Computed values

[r2SCAN] Zr2Co2Ga (Immm, no. 71): density ρ = 7.69 g/cm^3, E_hull (compound itself excluded from the hull) = 52 meV/atom, cohesive energy per atom = 5.13 eV/atom, density of states at the Fermi level = 0.67 per eV per atom
[r2SCAN] Sc2In4O9 (P-3c1, no. 165): density ρ = 6.18 g/cm^3, E_hull (compound itself excluded from the hull) = 41 meV/atom, cohesive energy per atom = 5.36 eV/atom